Computed values

crystal	case	method	remark	result
gallium zinc oxide (amorphous, 1 Ga per 1 Zn)	O atom (bonded to 3 Ga; 2.42 Å from the defect) at an O vacancy holding two H (charge +2; as one H on metal and a hydroxyl; the missing O was bonded to 2 Ga and 2 Zn; nearest metals Ga at 1.8 Å, Zn at 2.6 Å, Zn at 2.9 Å, Ga at 3.0 Å and Zn at 3.1 Å)	LAK on r2SCAN geometries	such values missed their lab check; a learned potential made the glass	quadrupole coupling C_Q of ¹⁷O 4.74 MHz
perovskite-type BaTiO$_3$	-1% biaxially strained (001) film, P4mm structure, pseudo-cubic axes a ≤ b, single-domain fixed-strain response at 0 K	DFT-LDA	the same calculation in r2SCAN+rVV10 missed its lab check; functionals give different space groups; the cell is polar, so this may be a frozen ferroelectric's response	mean static permittivity 590; static permittivity normal to the film 35.0; static permittivity along a 810; static permittivity along b 910; static permittivity along c 35.0